{"formula": "tetragonal (P42/nmc) ZrO2 co-doped with 3.12 at.% Ca and 3.12 at.% W (cation basis)", "case": "stress-free, Zr30CaWO64 SQS supercell, one configuration", "xc": "r2SCAN+rVV10", "Bader charge of Ca (average) [e]": 1.59, "Bader charge of Zr (average) [e]": 2.70, "Bader charge of W (average) [e]": 3.08, "Bader charge of O (average) [e]": -1.34}
{"formula": "orthorhombic antipolar ZrO2 (space group No. 61, Pbca) containing calcium on 6.25% of its cation sites and charge-balancing oxygen vacancies on 3.12% of its O sites", "case": "epitaxially strained to the (001) plane of the polar phase at -2% biaxial strain, in its own lowest-energy orientation, single Zr30Ca2O62 SQS", "xc": "r2SCAN+rVV10", "Bader charge of Ca (average) [e]": 1.59, "Bader charge of Zr (average) [e]": 2.68, "Bader charge of O (average) [e]": -1.35}